Simulation summary

* amorphous InGaZnO4 of low density (4.75 g/cm³), O atom (bonded to 1 In and 2 Ga; 2.78 Å from the defect) at interstitial H (charge -1; as H on metal; nearest metals Ga at 1.5 Å and In at 3.3 Å): DFT-r2SCAN (remark: not checked against measurements; a learned potential made the glass; usually not the lowest form at this charge; without the cell's charged background, about 0.2 eV higher per unit of positive charge; with the core hole its sign may differ) initial-state O 1s core-level shift (CLS) from the mean O binding energy in the defect-free film 0.39 eV, O 1s BE shift (initial state only, same atom, defective minus pristine) -0.10 eV